Simulation summary

When In2GaAlP3Bi (space group Cm) is calculated with DFT (r2SCAN), the ⟨d⟩ from the Bi site to its 4 NNs is 2.710 angstrom.

When AgSn<sub>2</sub>Bi<sub>3</sub> (space group No. 9) is calculated with DFT (PBEsol), the ⟨d⟩ from the Bi site to its 4 NNs is 2.884 angstrom.

We ran DFT (r2SCAN) on Cd<sub>3</sub>Ga<sub>3</sub>Bi<sub>3</sub>SeS<sub>2</sub> (space group No. 8) and found that its ⟨d⟩ from the Bi site to its 4 NNs is 2.741 angstrom.

When CsRbBi<sub>2</sub>F<sub>8</sub> (space group No. 5) is calculated with DFT (PBEsol), the ⟨d⟩ from the Bi site to its 4 NNs is 2.327 angstrom.